chalcopyrite magnesium germanium phosphide
functional: DD-r2SCANH with spin-orbit coupling
DD-r²SCANH E$_g$(min. direct) − E$_g$(fundamental): 0.00 eV

orthorhombic IrOF [No. 31]
functional: DD-r2SCANH with spin-orbit coupling
DD-r²SCANH E$_g$(min. direct) − E$_g$(fundamental): 0.25 eV

orthorhombic P$_2$TeO$_4$F$_6$ [No. 43]
functional: DD-r2SCANH with spin-orbit coupling
DD-r²SCANH E$_g$(min. direct) − E$_g$(fundamental): 0.00 eV

cubic Rb(ClO$_4$)Ne [No. 216]
functional: DD-r2SCANH with spin-orbit coupling
DD-r²SCANH E$_g$(min. direct) − E$_g$(fundamental): 0.00 eV